According to DFT-r2SCAN, rhombohedral intermetallic Ta2CoAl3 (space group R-3m) has a lattice parameter a of 5.063 Å and a lattice constant c of 11.78 Å.

According to DFT-r2SCAN, Ge substituting for Al in In2AlN3 (space group P63mc) (1 in 8) has a lattice parameter a of 3.394 Å, a lattice constant c of 16.75 Å, a ⟨d_NN⟩ (dopant site, 4-fold coordination) of 1.982 Å and a relative variation of the volume per atom of 0.720 %.

According to DFT-r2SCAN, the S_{O} defect (next to 2 Sn) in trigonal Ba3ScSn2O9 (barium scandium tin oxide) (space group P-3m1) (1 in 18) has a lattice parameter a of 5.914 Å, a lattice constant c of 7.339 Å, a ⟨d_NN⟩ (dopant site, 2-fold coordination) of 2.481 Å and a relative variation of the volume per atom of 3.850 %.

At the DFT-r2SCAN level, the Mo_{In} defect in 3R-copper indium oxide (1 in 7) shows a lattice parameter a of 3.311 Å, a lattice constant c of 17.29 Å, a ⟨d_NN⟩ (dopant site, 6-fold coordination) of 2.135 Å and a relative variation of the volume per atom of -0.557 %.

At the DFT-r2SCAN level, orthorhombic intermetallic YbCuBi (space group Cmc2_1) shows a lattice parameter a of 4.608 Å, a lattice parameter b of 7.980 Å and a lattice constant c of 7.545 Å.

According to DFT-r2SCAN, the Ga_{Zn} defect in rhombohedral ordered Mg0.25Hg0.5Zn0.25S (space group R3m) (1 in 4) has a lattice parameter a of 4.065 Å, a lattice constant c of 39.87 Å, a ⟨d_NN⟩ (dopant site, 4-fold coordination) of 2.402 Å and a relative variation of the volume per atom of 1.333 %.

According to DFT-r2SCAN, the Bi_{Sn} defect (9-fold site) in monoclinic intermetallic Ba3In2Sn3 (space group P2_1/m) (1 in 12) has a lattice parameter a of 5.031 Å, a lattice parameter b of 16.94 Å, a lattice constant c of 7.070 Å, a ⟨d_NN⟩ (dopant site, 2-fold coordination) of 3.224 Å and a relative variation of the volume per atom of 0.293 %.

According to DFT-r2SCAN, tetragonal YSc2Sb3 (yttrium scandium antimonide) (space group I4/mmm) has a lattice parameter a of 4.251 Å, a lattice constant c of 17.95 Å, a D_calc of 5.571 g cm⁻³, an average nearest-neighbor distance of 2.947 Å and a shortest interatomic distance of 2.923 Å.

At the DFT-PBEsol level, the Ag_{Pd} defect in monoclinic intermetallic Co3PdNi6 (space group P2_1/m) (1 in 4) shows a lattice parameter a of 7.874 Å, a lattice parameter b of 3.499 Å, a lattice constant c of 7.916 Å, a ⟨d_NN⟩ (dopant site, 12-fold coordination) of 2.584 Å and a relative variation of the volume per atom of 0.363 %.

According to DFT-r2SCAN, the Co_{Zn} defect in chalcopyrite-type zinc tin phosphide (25% Co) has a lattice parameter a of 5.625 Å, a lattice constant c of 11.26 Å, a ⟨d_NN⟩ (dopant site, 4-fold coordination) of 2.299 Å and a relative variation of the volume per atom of -1.343 %.

According to DFT-r2SCAN, the W_{Cr} defect in quadruple perovskite YCr4Cu3O12 (1 in 8) (remark: doubtful) has a lattice parameter a of 7.305 Å, a ⟨d_NN⟩ (dopant site, 6-fold coordination) of 1.912 Å and a relative variation of the volume per atom of 2.547 %.

At the DFT-PBEsol level, W substituting for Mo in Mo4GaS8 (space group F-43m) (25% W) shows a lattice parameter a of 9.666 Å, a ⟨d_NN⟩ (dopant site, 9-fold coordination) of 2.567 Å and a relative variation of the volume per atom of 0.027 %.

According to DFT-r2SCAN, the In_{Ti} defect in Ti2GaN MAX phase (1 in 16) has a lattice parameter a of 3.014 Å, a lattice constant c of 13.37 Å, a ⟨d_NN⟩ (dopant site, 3-fold coordination) of 2.463 Å and a relative variation of the volume per atom of 1.905 %.

At the DFT-r2SCAN level, the C_{N} defect (next to 3 Mo and 3 V) in hexagonal TiVMo2N4 (titanium vanadium molybdenum nitride) (space group P-6m2) (1 in 16) shows a lattice parameter a of 2.826 Å, a lattice constant c of 11.05 Å, a ⟨d_NN⟩ (dopant site, 6-fold coordination) of 2.111 Å and a relative variation of the volume per atom of 0.563 %.

At the DFT-PBEsol level, InGaPSb (space group P3m1) shows a lattice parameter a of 4.199 Å and a lattice constant c of 7.067 Å.

According to r2SCAN+rVV10, orthorhombic ZrSnS4 (zirconium tin sulfide) (space group Pmn2_1) has a lattice parameter a of 3.661 Å, a lattice parameter b of 6.423 Å and a lattice constant c of 11.87 Å.